DFT results

| compound | symmetry | case | functional | remark | result | experiment |
|---|---|---|---|---|---|---|
| SbGaSe2Te | R3m | freestanding sheet, 1 layer thick | GGA-PBE | doubtful | electron affinity (EA) 4.29 eV | - |
| NbScSe2Te2 | - | Sn dopant on a Sc site (Sn_Sc) in a sheet, doped with 25% tin | GGA-PBE | - | z_max − z_min of the atomic positions 3.880 Å; mean distance between the dopant and its 6 nearest neighbours 2.970 Å; relative change in area per atom 1.959 % | - |
| In4S4TeSe | P1 | - | rev-vdW-DF2 | - | ΔHf -0.53 eV atom⁻¹ | - |
| (100) t-ZrO2 surface | - | 3.6 Å thin film | HSE06@PBE | - | computed band gap 5.45 eV | bulk ZrO2 (tetragonal, P42/nmc): band gap = 5.8 eV |
| InZnNiLu | F-43m | - | GGA-PBEsol | without LO-TO splitting | highest Γ-point phonon frequency 174 cm⁻¹ | - |
| Pd4Pt2GeSi2 | Amm2 | - | r²SCAN | - | DOS within ~0.4 eV of EF 0.205 states/eV per atom | - |
| Fe2PtNi9 | P-3m1 | - | PW91 | - | DOS within ~0.4 eV of EF 1.031 states/eV per atom; spin polarization near the Fermi level -59.74 %; maximum atom-resolved spin moment 2.924 μB | - |
| GaCCl | P-3m1 | neutral native Ga interstitial (Ga_i), 24-atom cell, chemical potentials of the pure elements | LDA | doubtful: it includes the strain energy of another functional's geometry | E_form 0.58 eV | - |